rigid-ion Morse (force field) predicts that orthorhombic BaTiO3 has an energy relative to the P4mm structure of 0.00 meV/atom.

rigid-ion Morse (force field) gives SrTiO3 (R3m) an energy relative to the P4mm structure of 0.00 meV/atom.